Calculated properties

SiO2 (amorphous, surface OH: 4.1 nm⁻²), band of the rock of CH3 bonded to N (mixed with the rock of CH3 bonded to C; the higher in wavenumber of 2 such; 2 modes per cell) at the reacting site after the step O-H* + O-Hf(NEtMe)3* → (O)2Hf(NEtMe)2* + HNEtMe (earlier: Hf(NEtMe)4 binds at O-H and loses NEtMe as HNEtMe), supercell cross-section 1.5 nm²
functional: GGA-PBEsol
remark: such values missed their lab check in r2SCAN+rVV10; one small patch, and a learned potential made the glass; the product may have lower forms
ω_harm (intensity-weighted mean): 1202 1/cm

hydroxyl-terminated α-Al2O3(0001) (15.3 μ-OH/nm²), band of the O-H stretch of OH bonded to two Al (the lower in wavenumber of 2 such; 7 modes per cell), supercell cross-section 1.4 nm²
functional: GGA-PBEsol
remark: such values missed their lab check in r2SCAN+rVV10
ω_harm (intensity-weighted mean): 3675 1/cm

β-Si3N4 (P63/m), C on Si's site next to P on Si's site, charge 0, C1 symmetry, local vibrational mode: the 3rd highest of 4, mostly of atoms other than the defect's P and C, in a phonon gap
functional: RPBE at r²SCAN's lattice
remark: its lab check passed, but had no case like this
wave number within the harmonic approximation: 816 1/cm

wurtzite GaN (P63mc), H(i)-B(Ga), charge +1, Cs symmetry, local vibrational mode: the highest of 13, mainly a stretch of N-H
functional: PBEsol at r²SCAN's lattice
wave number within the harmonic approximation: 3375 1/cm

zinc-blende GaAs, H(i)-Si(As), charge 0, nearly C3v symmetry, local vibrational mode: the 5th highest of 6, a bend or wag of H across its bonds to Si and Ga
functional: r²SCAN
wave number within the harmonic approximation: 313 1/cm

monoclinic ZrO2, H(i)-Si(Zr), charge +1, C1 symmetry, local vibrational mode: the highest of 6, mainly a stretch of O-H
functional: r²SCAN
remark: rough, as the stretch pulls hard on its neighbours
wave number within the harmonic approximation: 3266 1/cm
harmonic frequency with the defect's H replaced by D: 2381 1/cm
¹⁸O-labelled mode wavenumber in the harmonic approximation (label replacing one ¹⁶O at 0.99 Å from the H of the defect): 3255 1/cm

Si (001) (2×1 phase, H-capped elsewhere), band of the twist of SiH2 bonded to C and Ge (mixed with the rock of CH3 bonded to Si; one mode per cell) at the reacting site after the step SiH3CH3(g) → SiH2CH3* + H* (at the two atoms of one dimer (bare Ge and bare Ge)), supercell cross-section 2.4 nm²
functional: rev-vdW-DF2
remark: the product may have lower forms
wave number (harmonic): 586 1/cm

4H-SiC (P63mc), P on C's site next to interstitial C, 4H polytype, charge -1, C1 symmetry, local vibrational mode: the 2nd highest of 2
functional: RPBE at r²SCAN's lattice
wave number within the harmonic approximation: 1003 1/cm

clean Si0.75Ge0.25(001)-2×1, band of the symmetric Si-H stretch of SiH3 bonded to Si (one mode per cell) at the reacting site after the step SiH4(g) → SiH3* + H* (at the two atoms of one dimer (bare Si and bare Si)), supercell cross-section 2.4 nm²
functional: GGA-PBEsol
remark: the product may have lower forms
wave number (harmonic): 2124 1/cm

rock-salt MgO, F(O)-B(Mg), charge +1, Cs symmetry, local vibrational mode: the 3rd highest of 3
functional: RPBE at r²SCAN's lattice
remark: its lab check passed, but had no case like this
wave number within the harmonic approximation: 764 1/cm

clean AlAs(110), band of the skeletal bend at C bonded to As and three C (mixed with the rock of CH3 bonded to C; the 3rd highest in wavenumber of 3 such; 2 modes per cell) at the reacting site after the step AsH2C(CH3)3(g) → AsHC(CH3)3* + H* (at two bonded surface atoms (bare Al and bare As)), 1.4 nm² cell
functional: r²SCAN+rVV10
remark: the product may have lower forms
ω_harm (intensity-weighted mean): 389 1/cm
harmonic band position after H → D exchange: 325 1/cm

HfSiO4 (I41/amd), Ti on Hf's site next to interstitial H, charge +1, C1 symmetry, local vibrational mode: the highest of 4, mainly a stretch of O-H
functional: RPBE at r²SCAN's lattice
wave number within the harmonic approximation: 3239 1/cm

2×1-reconstructed (100) face of germanium with each row consisting of identically oriented OH–Ge–Ge–H dimers, band of the O-H stretch of OH bonded to Ge (4 modes per cell) at the reacting site before the step O-H* + HfCl4 → O-HfCl3* + HCl, supercell cross-section 1.3 nm²
functional: rev-vdW-DF2
ω_harm (intensity-weighted mean): 3621 1/cm

hydroxylated monoclinic HfO2(-111), with 2.3 terminal OH and 2.3 bridging OH per nm², band of the bend of OH bonded to two Hf (mixed with the Hf-O stretch of OH bonded to two Hf; the 4th highest in wavenumber of 5 such; one mode per cell) at the reacting site after the step O-H* + HfBr4 → O-HfBr3* + HBr, 1.3 nm² cell
functional: rev-vdW-DF2
remark: such values missed their lab check in r2SCAN+rVV10; the product may have lower forms; less sure, as it couples to atoms that were held
wave number (harmonic): 594 1/cm

bare AlN(10-10), band of the Mo-Cl stretch of Cl bonded to Mo (mixed with the motion of the slab's own bonds; one mode per cell) at the reacting site after the step MoO2Cl2 → MoO2Cl* + Cl*, supercell cross-section 0.9 nm²
functional: r²SCAN+rVV10
remark: the product may have lower forms; less sure, as it couples to atoms that were held
wave number (harmonic): 417 1/cm

2H-WSe2 (P63/mmc), H(i) defect, 2H polytype, at the measured lattice, charge +1, D3h symmetry, local vibrational mode: the 2nd highest of 2
functional: r²SCAN
wave number within the harmonic approximation: 791 1/cm
harmonic frequency with the defect's H replaced by D: 562 1/cm